Compound	Space group	System	Method	Remark	Result
As2OSe2	No. 12	-	LDA	without LO-TO splitting	highest zone-center phonon 632 cm⁻¹
ordered PtSi0.75Ge0.25	No. 6	-	MS-B86bl	-	formation energy -0.64 eV per atom
MgBiS2I	No. 12	-	HSE06	-	calculated smallest direct gap 2.578 eV
Hf2WN3	No. 71	-	PBEsol	-	density of states within about 0.2 eV of the Fermi level 0.361 states/eV per atom
ScAgS2	No. 5	-	r2SCAN	-	formation energy -1.46 eV per atom
HfSnO4	No. 141	-	r2SCAN	-	static dielectric constant 28.4
KBaAs	No. 216	-	r²SCAN-L	doubtful	hole mass (harmonic mean over directions) 1.355 m_e
Sc2NS	R-3m	-	r2SCAN	-	volume 14.3 Å³ per atom
FrCsPb2F6	Fm-3m	-2.4% biaxial strain in the (111) plane	PBEsol	-	lowest optical phonon at the zone centre (negative if imaginary) -71.10 cm⁻¹
Y2Pt3Cu	No. 166	-	MACE-MPA-0 (machine-learned potential)	-	elastic constant C44 38.58 GPa; Poisson's ratio (Hill average) 0.331; longitudinal speed of sound in a polycrystal 4.096 km/s; transverse speed of sound in a polycrystal 2.059 km/s; elastic Debye temperature 260.5 K
MnCu	No. 123	-	LAK	-	magnetic moment 0.00 μB per atom
IrPdCuAl	No. 216	-0.5% uniaxial strain parallel to [110]	HSE06	-	density of states within about 0.2 eV of the Fermi level 0.270 states/eV per atom; mean Fermi velocity 7.397 10⁵ m/s; energy relative to the unstrained cell 0.252 meV/atom; uniaxial stress, positive in tension -1.152 GPa